First-principles data

Calculations on the reaction O-[C3H9Si]* + MoCp2H2 → O-MoH(C5H5)2* + [C3H9Si]H (MoCp2H2 = bis(cyclopentadienyl)dihydridomolybdenum) at a full inhibitor layer of (dimethylamino)trimethylsilane (bound by SiMe3(NMe2) + H* → SiC3H9* + C2H7N; 2.8 per nm²) on amorphous SiO2 film surface with an areal OH density of 4.1/nm² (lateral cell area: 1.45 nm²) with r2SCAN+rVV10 (remark: a spectator ligand has slipped on or left its metal; one patch of a glass that a learned potential made; the slab has a lower form) yield a net Bader charge of the reacting O atom at the TS of -1.58 e, a net Bader charge of the reacting Si atom at the TS of 2.93 e, a net Bader charge of the reacting Mo atom at the TS of 1.52 e and a net Bader charge of the reacting H atom at the TS of -0.58 e.